compound	system	method	remark	layer-resolved density of states at EF for cation layer 7 [per eV per cation]	layer-resolved density of states at EF for cation layer 8 [per eV per cation]
(001)-oriented polar orthorhombic Hf0.5Zr0.5O2 (space group Pca2_1) between short-circuited oxygen-terminated IrO2(100) electrodes	8 cation planes thick, ordered alloy, rutile IrO2 strained to fit the film, abrupt single-domain model, polarization counted from cubic fluorite, with 1/2 O removed for each outermost cation at its top interface, polarized away from the top interface, planes counted from the interface that the polarization points away from	r2SCAN+rVV10	not checked against measurements	0.0026	0.043
parallel-plate capacitor of wurtzite-type Al0.67Sc0.33N(0001) with both Pt(111) plates grounded	8 cation planes thick, ordered alloy with zigzag chains of the rarer cation, fcc Pt strained to fit the film, single domain, with 1/3 F added for each outermost cation at its top interface, polarized away from the top interface, planes counted from the interface that the polarization points away from	r2SCAN+rVV10	not checked against measurements; an interface reacted	0.013	0.019
short-circuited Ta(110)/Hf0.5Zr0.5O2(001)/Ta(110) capacitor with a polar Pca2_1 film	8 cation planes thick, ordered alloy, bcc Ta strained to fit the film, abrupt single-domain model, polarization counted from cubic fluorite, polarized from bottom to top, with one O moved from the film's outermost layer into the electrode at the bottom interface, one per 79 Å², neutral cell, planes counted from the interface that the polarization points away from	r2SCAN+rVV10	not checked against measurements	0.013	0.22
short-circuited TiC(111)/Ga0.67Sc0.33N(0001)/TiC(111) capacitor with a wurtzite film and C-terminated electrodes	8 cation planes thick, ordered alloy with zigzag chains of the rarer cation, rock-salt TiC strained to fit the film, single domain, planes counted from the interface that the polarization points away from	r2SCAN+rVV10	not checked against measurements; the electrode is strained by up to 6.3%; an electrode reconstructed; an interface reacted	0.0032	0.035